Computed values

According to rev-vdW-DF2//r²SCAN+rVV10, the reaction O-H* + HfCpCl3 → O-Hf(C5H5)Cl2* + HCl (HfCpCl3 = trichloro(cyclopentadienyl)hafnium) at a full inhibitor layer of aniline (bound by aniline + OH* → C6H6N* + H2O; 4.2 per nm²), less one molecule per cell, on a-HfO2 slab with 6.7 surface OH per nm² (surface cell area 1.19 nm²) (remark: not checked against measurements; from a constrained structure, not a true saddle; one patch of a glass that a learned potential made; the true top may be higher) has a transition-state energy relative to the separated reactants of 0.47 eV, an energy barrier with respect to the adsorbed state of 1.10 eV and a change in transition-state energy on inhibition, inhibited minus uninhibited, most favourable site on each surface of 1.42 eV.